When a parallel bilayer of BN in Ab Bc stacking (under a vertical pressure of 8 GPa, sites lettered from the bottom, anions in capitals) is calculated with optB86b-vdW (remark: not checked against measurements), the calculated band gap is 4.31 eV.
When the splitting of surface-bound CH$_3$CH$_2$CH$_2$CH$_3$ into surface-bound CH$_3$CH$_2$CH$_2$CH$_2$ and one hydrogen adatom on the nickel/silicon-terminated (010) face of NiSi (b the shortest axis, c the longest) is calculated with r2SCAN+rVV10//rev-vdW-DF2 (remark: not checked against measurements), the reaction energy (each species adsorbed separately) is -0.85 eV.
We ran DFT (r2SCAN) on an O atom (bonded to 1 In, 2 Ga and 1 Zn; 3.55 Å from the defect) at interstitial H (charge -1; as a hydroxyl; nearest metals In at 2.5 Å, Zn at 2.6 Å, Ga at 2.6 Å, In at 2.6 Å and In at 3.0 Å) in a-InGaZnO (In:Ga:Zn = 2:1:1) (remark: not checked against measurements; a learned potential made the glass; it may ionize in a larger cell; metals trap two of the electrons, and in HSE06 such forms are almost never as stable as charge +1; includes a lasting rearrangement of the glass; without the cell's charged background, about 0.2 eV higher per unit of positive charge; with the core hole its sign may differ) and found that its initial-state O 1s binding-energy shift (relative to its element's mean in the defect-free film) is 0.28 eV and its initial-state O 1s binding-energy shift (relative to the same atom without the defect) is -0.41 eV.
When SiH$_4$ adsorbed on the fluorinated wurtzite ZnO(10$\bar{1}$0) surface with a surface F density of 11.9 nm⁻² (molecularly adsorbed at 0.75 per nm²) is calculated with rev-vdW-DF2//r2SCAN+rVV10 (remark: not checked against measurements; the surface is metastable, as it has a lower form), the adsorption energy (negative if bound) is -0.24 eV.
We ran r2SCAN on r2SCAN+rVV10 geometries on one CO molecule in amorphous silicon oxycarbide with 9% C and no H (modelled as Si42C10O64) (at one cell's lowest site, centred 3.41 Å from the nearest atom of the undisturbed glass, closest contact O to O 3.17 Å) (remark: not checked against measurements; the glass is a bond-switching model; for the intact gas, which may also react with the glass) and found that its solution energy (from the free gas, negative if bound) is -0.12 eV.
When a free-standing (010) film of 6 cation layers cut from antipolar orthorhombic (Pbca) ZrO2 (indexed on a 10.1 × 5.3 × 5.1 Å cell, with 2 × (O replaced by NH) on each face per 51 Å² cell) is calculated with LDA on r2SCAN+rVV10 geometries (remark: not checked against measurements), the surface energy (mean of both faces, relative to the crystal and free NH3 and H2O at 0 K) is 2.42 J/m², the energy relative to the bulk monoclinic (P21/c) phase and free NH3 and H2O at 0 K is 669.7 meV per cation, the energy of the crystal that it was cut from relative to the bulk monoclinic (P21/c) phase is 26.4 meV per cation and the energy change from the bare film (per O replaced by NH, taking up NH3 and giving off H2O, negative if favorable) is 0.986 eV.
When an O atom (bonded to 2 In and 1 Zn at 1.95 to 2.11 Å) in amorphous oxide of In and Zn in the atomic ratio 2:1 (defect-free, melt-quenched sample 2) is calculated with LAK on r2SCAN geometries (remark: such values missed their lab check; a learned potential made the glass), the quadrupole coupling C_Q of ¹⁷O is 3.97 MHz.
When the gas-phase dissociation S(OMe)2⁻ → S(OMe)⁻ + OCH3 is calculated with ωB97M-V//ωB97X-D3(BJ) (remark: not checked against measurements), the dissociation energy at 0 K is 1.08 eV.
When the gas-phase ion-pair formation e⁻ + GeH2Me2 → GeH2Me⁺ + CH3⁻ + e⁻ is calculated with r2SCAN-D4//ωB97X-D3(BJ) (remark: not checked against measurements), the thermochemical threshold energy at 0 K is 10.67 eV.
We ran DFT (r2SCAN) on slip by 1/2[1-11] on (110) in RuAl (Pm-3m) (under 2% compressive biaxial strain in the plane) and found that its slip vector length is 2.532 Å.
We ran RPBE-D3//r2SCAN+rVV10 on PhEt adsorbed on hydroxylated α-Al2O3(0001), with 15.3 bridging OH per nm² (molecularly adsorbed at 0.73 per nm²) (remark: not checked against measurements) and found that its adsorption energy (negative if bound) is -0.73 eV.
We ran DFT (r2SCAN) on Sn diffusion via vacancies in CuAl$_2$ (copper dialuminide) (I4/mcm, tetragonal) (substitutional on the Al site, paired with an Al vacancy, chemical potentials limited by the elemental phases or spontaneous vacancy formation, competing compounds neglected) (remark: this method missed its lab check; an upper bound; diffusion in real samples may be far faster) and found that its activation energy of diffusion with equilibrium vacancies (Cu-rich) is 1.63 eV and its activation energy of diffusion with equilibrium vacancies (Al-rich) is 1.87 eV.
When bond cleavage in CH$_3$C(O)CHC(CH$_2$)O* yielding CH$_3$CCHC(CH$_2$)O* and O* on the Co/Si-terminated (100) facet of CoSi decorated with Si adatoms at 15.4 nm⁻² (periodic surface cell of 1.17 square nanometres) is calculated with r2SCAN+rVV10//rev-vdW-DF2 (remark: not checked against measurements; the surface itself rearranges; an adsorbed state may be short-lived; the slab's lower magnetic state isn't used), the reaction energy (each species adsorbed separately) is -1.25 eV.
We ran LAK on r2SCAN geometries on a Zn atom (neighbours O at 1.93, 2.06, 2.11 and 2.44 Å; H at 1.71 Å; nearest metal Zn at 2.72 Å; 1.71 Å from the defect) at an O vacancy holding two H (charge 0; as two H on metals; the missing O was bonded to 2 In, 1 Ga and 1 Zn; nearest metals Ga at 2.1 Å, In at 2.2 Å, Zn at 2.3 Å, In at 2.5 Å and Zn at 3.2 Å) in amorphous InGaZnO4 (remark: such values missed their lab check; a learned potential made the glass) and found that its quadrupole coupling C_Q of ⁶⁷Zn is -14.2 MHz and its field-gradient asymmetry η is 0.53.
When electron-impact cracking of RhBr(CO)$_2$ gas to Rh(CO)$_2$⁺ + Br + 2e⁻ is calculated with r2SCAN-D4//ωB97X-D3(BJ) (remark: not checked against measurements; a ground state's spin is unsure), the thermochemical threshold energy at 0 K is 11.34 eV.
We ran DFT-PBEsol on scandium atoms randomly occupying silicon lattice sites in ScSi (scandium monosilicide) (Cmcm, orthorhombic) (concentration 12% on the silicon sublattice, 6.2 per 100 sites overall) and found that its shortest distance from Si to the nearest Si is 2.35 Å, its shortest distance from Si to the nearest Sc is 2.55 Å and its shortest distance from Sc to the nearest Sc is 2.59 Å.